B3P2Sb (P3m1) was studied in HSE06, where its theoretical band gap E_g equals 0.55 eV.
Within Stillinger-Weber (force field), Hg3CdS3Te (Pmn21, orthorhombic) is found to have a V/N of 27.0 Å^3/atom.
NO2 (P-1, triclinic) was studied in HSE06+D3, where its theoretical band gap E_g equals 4.30 eV.
PbNa2I4 (Cmmm, orthorhombic) was studied in r2SCAN+D3(BJ), where its V/N equals 37.6 Å^3/atom.